PET-OMAD-S (machine-learned potential) run on NiCoSi4 [No. 123], -2.4% uniaxial strain along [100], other dimensions held finished: energy relative to the unstrained cell = 6.816 meV/atom, uniaxial stress, positive in tension = -7.242 GPa
DFT-r2SCAN run on Hf3Ti4N7 [Immm], +3.6% shear strain between [100] and [010] finished: density of states within about 0.4 eV of the Fermi level = 0.368 states/eV per atom, energy relative to the unstrained cell = 6.747 meV/atom, shear stress = 5.694 GPa